r²SCAN gives LiErSe2 in R-3m a mean Li Bader volume of 4.1 Å3, a mean Er Bader volume of 15.3 Å3 and a mean Se Bader volume of 35.6 Å3.

r²SCAN+rVV10 gives AgPb2Cl5 in C2/c a DOS effective mass m_d* of the conduction band of 1.6 m_e, a N_C (300 K) of 5e+19 cm^-3, an energy difference between the first and second conduction bands of 0.05 eV, a hole effective mass m_h* of 1.1 m_e, an effective hole mass for density of states calculations of 2.6 m_e and an effective valence band density of states (300 K) of 1e+20 cm^-3.